CuZn2Al (R-3m) was studied in r²SCAN, where its density ρ equals 6.62 g/cm3, its atomization energy per atom equals 2.61 eV/atom and its N(E_F) equals 0.294 per eV per atom.
FrIF (R-3m) was studied in r²SCAN+rVV10, where its density ρ equals 4.94 g/cm3.
orthorhombic CaKF3 (Pnma) was studied in r²SCAN+rVV10, where its density ρ equals 2.78 g/cm3, its energy above the lowest-energy combination of other phases equals 8 meV/atom and its atomization energy per atom equals 4.91 eV/atom. In the lab, CaKF3 (Pnma) shows a density of 2.67 g/cm³ (single crystal, laser host, lightly Yb-doped).
LiB3C (P4/mbm) was studied in r²SCAN, where its density ρ equals 1.95 g/cm3, its atomization energy per atom equals 5.77 eV/atom and its N(E_F) equals 0.005 per eV per atom.